Simulation summary

wurtzite GaN (P63mc), B on Ga's site next to interstitial N, charge 0, Cs symmetry, local vibrational mode: the 2nd highest of 10, shared by the defect's N and B by PBEsol at r2SCAN's lattice => harmonic vibrational frequency 947 cm-1
ZB GaAs, vacancy on the Ga sublattice paired with a Se substitutional on As, charge 0, spin 1, about Cs symmetry, nucleus: As with 3 Ga at 2.44 to 2.46 Å, with the most spin, mean of 2 alike by HSE (remark: the ground state is unsure; the isotropic part lacks core polarization; in a test radical the isotropic part was over 25% off the all-electron value) => isotropic part of the ⁷⁵As hyperfine interaction 186 MHz, ⁷⁵As dipolar hyperfine coupling A_dip (A∥ = A_iso + 2A_dip) 76.3 MHz